DFT results

Q: What does SevenNet-l3i5 (machine-learned potential) give for orthorhombic Au-Mg compound Au4Mg3 in No. 71?
A: The formation enthalpy is -0.57 eV atom⁻¹.

Q: What does HSE06 hybrid DFT give for orthorhombic strontium zirconium selenide in No. 62 (uniaxial strain ∥ [001]: +1%, transverse dimensions constant)?
A: The calculated direct band gap is 0.925 eV.

Q: What does r²SCAN+rVV10 give for monoclinic silicon monoselenide in No. 12?
A: The volume per atom is 26.2 Å^3/atom.

Q: What does DFT (PBEsol) give for Ge2SiN4 in I-42d (-1% uniaxial strain along [001])?
A: The volume per atom is 10.7 Å^3/atom.

Task: estimate the GFN1-xTB (tight binding) result for rhombohedral Ga3AlBP5 in No. 160.
Answer: C44 37.52 GPa, ν_VRH 0.292, calculated Vickers hardness (empirical relation) 5.836 GPa, polycrystalline P-wave velocity 6.316 km s⁻¹, polycrystalline transverse sound velocity 3.422 km s⁻¹ and θD from elastic constants 417.3 K

Q: What does PBEsol+DMFT give for tetragonal hafnium zirconium titanium nitride Hf6ZrTiN2 in No. 123 (P4/mmm-ordered, unlike-pair fraction 67%)?
A: The calculated band gap Eg is 0.00 eV.

Task: estimate the r2SCAN meta-GGA result for tetragonal LaRu2GeSi in No. 107.
Answer: DOS near EF (about ±0.2 eV) 0.407 states/eV per atom

Q: What does HSE06+BSE give for triclinic CH8N4O4Te in No. 2?
A: The exciton binding energy (lowest direct state) is 2.026 eV and the lowest bright exciton energy is 3.374 eV.

Task: estimate the RS-DDH result for tetragonal Ba2OPo in No. 129.
Answer: calculated band gap Eg 2.67 eV

Q: What does r2SCAN meta-GGA give for SrRu2S6 in P-31m?
A: The median optical transition energy E_med is 2.346 eV.

Q: What does MACE-MPA-0 (machine-learned potential) give for orthorhombic calcium zinc oxide Ca2ZnO3 in No. 71?
A: The volume per atom is 12.8 Å^3/atom.

Task: estimate the MACE-MPA-0 (machine-learned potential) result for tetragonal yttrium cobalt ruthenium germanide YCoRuGe2 in No. 119.
Answer: volume per atom 17.1 Å^3/atom